Computed values

Compound, Symmetry, System, Method, Remark, Result, lab value
CGe₇Si₂, No. 160, under an applied pressure of 12 GPa, r²SCAN, -, density of states within about 0.2 eV of the Fermi level 0.094 states/eV per atom, -
ordered HfIrCoGa₀.₅Al₀.₅, No. 115, -2.4% (001) biaxial strain, r²SCAN, -, density of states within about 0.2 eV of the Fermi level 0.256 states/eV per atom; spin polarisation near the Fermi level 98.12 %; largest spin moment on one atom 1.235 μB, -
Zr4ZnC2Bi, P-6m2, +2% biaxial strain in the (10-10) plane, HSE, -, density of states within about 0.2 eV of the Fermi level 0.391 states/eV per atom, -
palladium, -, -, r²SCAN, -, density of states within about 0.2 eV of the Fermi level 2.190 states/eV per atom; mean Fermi velocity 2.873 10⁵ m/s; shear modulus (Hill average) 46.20 GPa; Young's modulus (Hill average) 127.9 GPa; elastic constant C11 215.6 GPa; elastic constant C12 168.6 GPa, "shear modulus = 43 GPa (polycrystal, coarse-grained, fully dense), Young's modulus = 113 GPa (polycrystal, 291 K, cast, static or longitudinal vibrations), C11 = 227 GPa (fcc, 300 K), C12 = 176 GPa (cubic, single crystal, 298 K, adiabatic)"
FeNa₂RuSe₆, No. 148, -, r²SCAN, -, density of states within about 0.2 eV of the Fermi level 0.639 states/eV per atom; spin polarisation near the Fermi level 6.91 %; largest spin moment on one atom 2.899 μB, -
AuInSe2, R-3m, -, GGA-PBEsol, -, density of states within about 0.2 eV of the Fermi level 0.508 states/eV per atom; mean Fermi velocity 6.408 10⁵ m/s, -
Ta₄Ti₃, No. 191, -, GGA-PBEsol, -, density of states within about 0.2 eV of the Fermi level 1.472 states/eV per atom, -
Si₂Sn, No. 225, -, GGA-PBEsol, -, density of states within about 0.2 eV of the Fermi level 0.594 states/eV per atom; mean Fermi velocity 10.90 10⁵ m/s; energy relative to the C2/m structure 436.1 meV/atom, -
MgZrPd2, Cmmm, +4.5% biaxial strain in the (100) plane, HSE, -, density of states within about 0.2 eV of the Fermi level 0.514 states/eV per atom, -
Ni₂TiZn, No. 123, -, LDA, -, density of states within about 0.2 eV of the Fermi level 0.818 states/eV per atom; mean Fermi velocity 3.068 10⁵ m/s; shear modulus (Hill average) 55.17 GPa; Young's modulus (Hill average) 151.7 GPa; elastic constant C11 227.7 GPa; elastic constant C12 198.2 GPa, -
Ag₆Au₂Mn, No. 2, -, optPBE-vdW, -, density of states within about 0.2 eV of the Fermi level 0.357 states/eV per atom; spin polarisation near the Fermi level -21.96 %; largest spin moment on one atom 3.920 μB, -
CoY₃Zn₂, No. 123, -, LDA, doubtful, density of states within about 0.2 eV of the Fermi level 0.855 states/eV per atom, -
Se₄Te₂Ti₃, No. 187, -, HSE06+D3(BJ), -, density of states within about 0.2 eV of the Fermi level 0.172 states/eV per atom, -
AlCNb₂ MAX phase, -, -, AM05, -, density of states within about 0.2 eV of the Fermi level 0.398 states/eV per atom, -
Al₃Au₃ScZr₂, No. 38, constrained to the ScZr₂Cu₃Al₃ lattice, GGA-PBEsol, -, density of states within about 0.2 eV of the Fermi level 0.383 states/eV per atom, -
AgCo₂Si₄, No. 166, -, r²SCAN, -, density of states within about 0.2 eV of the Fermi level 0.367 states/eV per atom; shear modulus (Hill average) 45.89 GPa; Young's modulus (Hill average) 123.1 GPa; elastic constant C11 231.9 GPa; elastic constant C12 98.38 GPa; elastic constant C13 52.77 GPa, -
H₂N₂SnTi, No. 99, -, TASK, -, density of states within about 0.2 eV of the Fermi level 0.191 states/eV per atom, -
Cd₂PTi₆, No. 189, -, r²SCAN, -, density of states within about 0.2 eV of the Fermi level 1.227 states/eV per atom, -
CuPt₇, No. 225, uniaxial [111] strain of +2%, HSE, -, density of states within about 0.2 eV of the Fermi level 0.661 states/eV per atom, -
AgPt, No. 221, -, HSE, -, density of states within about 0.2 eV of the Fermi level 0.385 states/eV per atom; mean Fermi velocity 7.811 10⁵ m/s, -
bismuth monotelluride, No. 225, "+1.5% equibiaxial strain in (001), other strain components zero", GGA-PBEsol, -, "density of states within about 0.2 eV of the Fermi level 0.788 states/eV per atom; mean Fermi velocity 11.66 10⁵ m/s; energy relative to the unstrained cell 6.137 meV/atom; mean in-plane stress, positive in tension 1.988 GPa", -
TiSiGe, Fdd2, +1% uniaxial strain along [100], optB88-vdW, -, density of states within about 0.2 eV of the Fermi level 0.370 states/eV per atom, -
ScHfAu4, C2/m, +4.5% shear strain between [001] and [010], r2SCAN-L, -, density of states within about 0.2 eV of the Fermi level 0.229 states/eV per atom, -
Nb3GeN, Cmcm, on the lattice of V3GeN, GGA-PBEsol, -, density of states within about 0.2 eV of the Fermi level 0.366 states/eV per atom, -